DFT results

the isolated neutral Si–Au diatomic system (lowest electronic state found, positive if the Au end is positive) was studied in scalar-relativistic r2SCAN, where its dipole moment at R = 1.2 Å equals -0.71 D, its dipole moment at R = 1.3 Å equals -0.22 D, its dipole moment at R = 1.4 Å equals 0.09 D, its dipole moment at R = 1.5 Å equals 0.33 D, its dipole moment at R = 1.6 Å equals 0.49 D and its dipole moment at R = 1.8 Å equals 0.63 D.
F_i in a-In-Ga-Zn-O (In:Ga:Zn = 1:3:6) (at a site where it rests at charge -1 as a fluoride ion, with F bonded to Zn at 2.06 Å, Ga at 2.17 Å, Zn at 2.19 Å, Zn at 2.37 Å, Fermi level at the conduction band minimum, against ½F2) was studied in HSE06 (relaxed in HSE06) (remark: a learned potential made the glass; not checked against measurements; one site in one model), where its formation energy of the defect in the -1 charge state equals -2.95 eV.